DFT results

Q: What does one-shot HSE06 on r2SCAN+rVV10 orbitals and geometries give for an unsupported 6-cation-layer slab model of the rutile (P42/mnm) TiO2 (101) surface (5 adsorbed H2O per face in a 2×1 cell (50 Å²)) (remark: the same calculation in r2SCAN+rVV10 missed its lab check)?
A: The surface formation energy (mean of both faces, relative to the crystal and free H2O at 0 K) is -0.37 J m-2 and the energy of adsorption on the initially bare film, per H2O (negative when energetically favoured) is -0.920 eV.

Q: What does B3LYP-D4/C-PCM give for the second saddle point along the reaction path for Ga–Sb bond rupture by HCl in water-solvated Ga(OH)2(H2O)-SbH2 (cluster model for GaSb) (3 further explicit waters, etchant at 1 mol/L, its parts already together, a path on which the metal first binds the new group; at this point: 2 H transfers)?
A: The Ga–Sb(leaving group) distance is 2.638 Å and the unsigned wavenumber of the imaginary mode is 792 cm^-1.

Q: What does PBEsol on r2SCAN+rVV10 geometries give for rutile TiO2 with 2 Lu for Ti and 1 O vacancy in 16 formula units (lowest arrangement found, stress-free, space group P1, the ideal rutile cell's axes a ≤ b) (remark: this method missed its lab check; the rutile cell can't hold a distortion that may lower it)?
A: The ion-clamped dielectric constant in the a direction is 6.27, the ion-clamped dielectric constant along b is 6.24 and the high-frequency relative permittivity parallel to the c axis is 7.23.

Task: estimate the DFT (r2SCAN) result for a self-supporting film (orientation (110), thickness 0.81 nm) of AlNi (Pm-3m) (thickness 4 ML, temperature 300 K, current direction [001], resolved by atomic-sphere weights).
Answer: fraction of the ballistic conductance carried by layer 1 from the top (Al/Ni) 26.1 % and fraction of the ballistic conductance carried by layer 2 from the top (Al/Ni) 23.9 %

Task: estimate the PBE0-D3(BJ)/SMD//B3LYP-D4 result for Si-O bond breaking by H2O, with assistance from HF, in the water-solvated Si(OSiH3)(OH)2-OSiH3 cluster model of SiO2 (associative pathway, 3 additional explicit waters, etchant concentration 1 mol/L) (remark: this method missed its lab check; the change with temperature is unreliable).
Answer: log10 of the reaction rate per bond in 1/s from the Eyring equation at 80 °C with 1 M etchant -2.1

Task: estimate the HSE06 on r2SCAN geometries result for an In atom (neighbours O at 2.13, 2.14, 2.14, 2.15 and 2.38 Å; nearest metal In at 3.06 Å; 2.05 Å from the defect) at an O vacancy (charge +1; the missing O was bonded to 2 In and 2 Zn; nearest metals In at 1.7 Å, In at 2.1 Å, Zn at 2.4 Å, Zn at 2.7 Å and Zn at 2.9 Å) in amorphous In-Ga-Zn-O (In:Ga:Zn = 5:1:6) (remark: not checked against measurements; a learned potential made the glass; it may ionize in a larger cell; this method's Ga and In couplings were 30 to 70% too small in two measured radicals; the isotropic part lacks core polarization; this form is never the stable one in HSE06).
Answer: isotropic part of the ¹¹⁵In hyperfine tensor 783 MHz, principal value of A(¹¹⁵In) with the smallest magnitude 750 MHz, middle eigenvalue of the In-115 hyperfine matrix (ordered by magnitude) 751 MHz and A_max(¹¹⁵In) (hyperfine principal value of largest magnitude) 849 MHz

Task: estimate the r2SCAN-D4//ωB97X-D3(BJ) result for the reaction SiF3(O2CH)(g) → SiF2(O2CH)(g) + F(g) (remark: not checked against measurements).
Answer: BDE(0 K) 6.66 eV

Task: estimate the LAK on r2SCAN geometries result for a Zn atom (bonded to 4 O; 3.17 Å from the defect) at an O vacancy holding one H (charge -1; as H on metal; the missing O was bonded to 4 Zn; nearest metals Zn at 1.1 Å, Zn at 1.6 Å, Zn at 2.2 Å, Zn at 3.2 Å and Zn at 3.3 Å) in amorphous In-Ga-Zn-O (In:Ga:Zn = 1:1:4) (remark: such values missed their lab check; a learned potential made the glass; metals trap two of the electrons, and in HSE06 such forms are almost never as stable as charge +1; includes a lasting rearrangement of the glass).
Answer: ⁶⁷Zn NMR quadrupolar coupling parameter C_Q 36.2 MHz